wurtzite GaN [P63mc], W on Ga's site, charge +1, spin 1, about C3v symmetry, nucleus: N with 4 Ga at 1.93 to 1.96 Å, 4.48 Å from the atom with the most spin, mean of 6 alike by r2SCAN on HSE06 geometries (remark: in a test radical the isotropic part was over 25% off the all-electron value) → isotropic ¹⁴N hyperfine coupling a 0.81 MHz, axial ¹⁴N hyperfine coupling b (A∥ = a + 2b) 0.11 MHz
wurtzite AlN [P63mc], Ti on Al's site, charge 0, spin 1/2, about Cs symmetry, nucleus: N with 3 Al at 1.87 to 1.90 Å and 1 Ti at 1.96 Å, 1.96 Å from the atom with the most spin by DD-PBE0 on HSE06 geometries → isotropic ¹⁴N hyperfine coupling a -2.84 MHz, axial ¹⁴N hyperfine coupling b (A∥ = a + 2b) -0.35 MHz, quadrupole coupling eQVzz/h of ¹⁴N -0.85 MHz, net spin on the atom (in its Voronoi cell) 0.002 electrons
hexagonal BN, Mg replacing B adjacent to H in an interstitial position, at the measured lattice, charge -1, spin 1/2, about Cs symmetry, nucleus: N with 1 H at 1.02 Å, 2 B at 1.44 Å and 1 Mg at 2.17 Å, 3.69 Å from the atom with the most spin by HSE06 (remark: this charge is never the stable one) → isotropic ¹⁴N hyperfine coupling a 8.40 MHz, axial ¹⁴N hyperfine coupling b (A∥ = a + 2b) 1.49 MHz, quadrupole coupling eQVzz/h of ¹⁴N -1.57 MHz, field-gradient asymmetry η 0.78, net spin on the atom (in its Voronoi cell) 0.028 electrons, net s spin on the atom (in its PAW sphere) 0.003 electrons